Simulation summary

DFT (r2SCAN) run on CoPt5Zn4 [P4/mmm], +1% biaxial strain in the (001) plane finished: DOS near E_F (about ±0.2 eV) = 0.322 states/eV per atom, degree of spin polarisation around E_F = -32.50 %, largest single-site spin moment (m_max) = 2.246 Bohr magnetons, total energy per atom referenced to zero strain = 2.136 meV/atom, mean in-plane stress σ_∥ (positive = tensile) = 2.347 GPa
BEEF-vdW run on Mg3Gd2Co2 [C2/m] (remark: doubtful) finished: DOS near E_F (about ±0.2 eV) = 0.732 states/eV per atom, degree of spin polarisation around E_F = -0.46 %, largest single-site spin moment (m_max) = 6.881 Bohr magnetons
v2-sregTM run on V5Mn4Cu [P4/mmm] finished: DOS near E_F (about ±0.2 eV) = 0.545 states/eV per atom
DFT-PBEsol run on HfZrTaS6 [P3m1], at 2 GPa finished: DOS near E_F (about ±0.2 eV) = 0.282 states/eV per atom
hybrid DFT (HSE06) run on Mo2Ru5 [R-3m] finished: DOS near E_F (about ±0.2 eV) = 0.881 states/eV per atom
DFT-PBEsol run on Hf3TiN2 [Amm2], +1% biaxial strain in the (001) plane finished: DOS near E_F (about ±0.2 eV) = 0.449 states/eV per atom, total energy per atom referenced to zero strain = 4.048 meV/atom, mean in-plane stress σ_∥ (positive = tensile) = 4.570 GPa
rVV10 run on 2H-NbS2, started as trigonal prismatic (2H) finished: DOS near E_F (about ±0.2 eV) = 0.961 states/eV per atom, G_VRH = 20.47 GPa, Hill-averaged Young's modulus = 54.24 GPa, c11 = 163.6 GPa, c12 = 63.40 GPa, c13 = 12.82 GPa
vdW-DF-cx run on Ge3SiC6 [R3m] finished: DOS near E_F (about ±0.2 eV) = 0.135 states/eV per atom
DFT (r2SCAN) run on Os2B3 [P63/mmc] finished: DOS near E_F (about ±0.2 eV) = 0.166 states/eV per atom, G_VRH = 214.2 GPa, Hill-averaged Young's modulus = 534.7 GPa, c11 = 554.9 GPa, c12 = 208.4 GPa, c33 = 913.1 GPa
PBEsol+SOC run on RuPtCuAl3 [Pmm2] finished: DOS near E_F (about ±0.2 eV) = 0.770 states/eV per atom, largest single-site spin moment (m_max) = 0.571 Bohr magnetons, magnitude of the largest atomic orbital magnetic moment = 0.040 Bohr magnetons
vdW-DF-C09 run on CuFeBi [P4/nmm], +1.6% uniaxial strain along [001], other dimensions held finished: DOS near E_F (about ±0.2 eV) = 0.394 states/eV per atom, degree of spin polarisation around E_F = -8.49 %, largest single-site spin moment (m_max) = 2.463 Bohr magnetons
hybrid DFT (HSE06) run on Ni3Sn [Fm-3m], at 8 GPa finished: DOS near E_F (about ±0.2 eV) = 0.412 states/eV per atom, mean Fermi velocity ⟨v_F⟩ = 7.967 10⁵ m/s
WC run on MgGa2 [I4/mmm] finished: DOS near E_F (about ±0.2 eV) = 0.375 states/eV per atom
MS1 run on B2 PdCu [Pm-3m] finished: DOS near E_F (about ±0.2 eV) = 1.023 states/eV per atom, mean Fermi velocity ⟨v_F⟩ = 3.072 10⁵ m/s
r2SCAN-L run on TiMoNi2Al4 [Pmm2] finished: DOS near E_F (about ±0.2 eV) = 0.639 states/eV per atom
DFT (r2SCAN) run on K2ZnCoH6 [P-3m1] finished: DOS near E_F (about ±0.2 eV) = 0.139 states/eV per atom, degree of spin polarisation around E_F = 99.94 %, G_VRH = 19.29 GPa, Hill-averaged Young's modulus = 47.84 GPa, c11 = 46.39 GPa, c12 = 16.18 GPa